DFT results

a Ga vacancy with added 2 H near the interface of amorphous Al2O3 on amorphous InGa3Zn2O8, 2.2 Å into the amorphous InGa3Zn2O8 from interface 1
functional: r2SCAN
remark: one site in one model; the defect moves or rebonds away from this site; not checked against measurements
BE (positive if bound) vs. 2 separate interstitial H 5.5 Å into a-InGa3Zn2O8, EF at the a-InGa3Zn2O8 gap centre: 0.93 eV
BE (positive if bound) vs. 2 separate interstitial H 5.5 Å into a-InGa3Zn2O8, EF set at the a-InGa3Zn2O8 CBM: 0.93 eV